Q: What does Meep, on r²SCAN give for tetragonal Ru2ErSi2 [I4/mmm]?
A: The WGP extinction ratio at 365 nm is 22.1 dB and the transmission of the wire grid at 365 nm is 66 %.

Task: estimate the Meep, on r²SCAN+U with the gap of HSE06 result for tetragonal WRh2O6 [P42/mnm].
Answer: WGP extinction ratio at 365 nm 30.3 dB and transmission of the wire grid at 365 nm 65 %

Q: What does Meep, on r²SCAN with the gap of HSE06 give for half-Heusler SnIrNb?
A: The WGP extinction ratio at 365 nm is 40.8 dB and the transmission of the wire grid at 365 nm is 64 %.

Task: estimate the Meep, on r²SCAN result for trigonal MoTa2CN2 [P3m1].
Answer: WGP extinction ratio at 365 nm 49.8 dB and transmission of the wire grid at 365 nm 58 %

Q: What does Meep, on r²SCAN with the gap of HSE06 give for tetragonal ordered Zr0.5Ti0.5RuTe [P-4m2]?
A: The WGP extinction ratio at 365 nm is 51.9 dB and the transmission of the wire grid at 365 nm is 56 %.

Task: estimate the Meep, on r²SCAN result for hexagonal AlYSi [P63/mmc].
Answer: WGP extinction ratio at 365 nm 30.5 dB and transmission of the wire grid at 365 nm 65 %

Q: What does Meep, on r²SCAN give for Ir2B [P42/mnm]?
A: The WGP extinction ratio at 365 nm is 27.2 dB and the transmission of the wire grid at 365 nm is 66 %.

Task: estimate the Meep, on r²SCAN+rVV10 with the gap of HSE06 result for orthorhombic RhAsSe [Pbca].
Answer: WGP extinction ratio at 365 nm 52.4 dB and transmission of the wire grid at 365 nm 58 %

Q: What does Meep, on r²SCAN+U with the gap of HSE06 give for CuPdO2 [Pmna]?
A: The WGP extinction ratio at 365 nm is 14.3 dB and the transmission of the wire grid at 365 nm is 76 %.

Q: What does Meep, on r²SCAN with the gap of HSE06 give for rhombohedral BiSiTe3 [R-3]?
A: The WGP extinction ratio at 365 nm is 40.3 dB and the transmission of the wire grid at 365 nm is 66 %.

Q: What does Meep, on r²SCAN with the gap of HSE06 give for rhombohedral InScTeSe [R3m]?
A: The WGP extinction ratio at 365 nm is 39.2 dB and the transmission of the wire grid at 365 nm is 62 %.

Q: What does Meep, on r²SCAN give for Cr3O8 [Cmmm]?
A: The WGP extinction ratio at 365 nm is 16.9 dB and the transmission of the wire grid at 365 nm is 61 %.

Task: estimate the Meep, on r²SCAN result for tetragonal W3TiSi8 [P4/mmm].
Answer: WGP extinction ratio at 365 nm 48.1 dB and transmission of the wire grid at 365 nm 57 %

Q: What does Meep, on r²SCAN with the gap of HSE06 give for Zr4Ni4GaGe2As [R3m]?
A: The WGP extinction ratio at 365 nm is 50.1 dB and the transmission of the wire grid at 365 nm is 60 %.

Task: estimate the Meep, on r²SCAN result for hexagonal W2Hf3Si3B [P63/mcm].
Answer: WGP extinction ratio at 365 nm 32.4 dB and transmission of the wire grid at 365 nm 65 %

Task: estimate the Meep, on r²SCAN result for monoclinic Sn8Ti2O5 [P21] (gap: HSE06, wavelength: 365, period: 100, width: 30, height: 150).
Answer: WGP extinction ratio at 365 nm 38.4 dB and transmission of the wire grid at 365 nm 63 %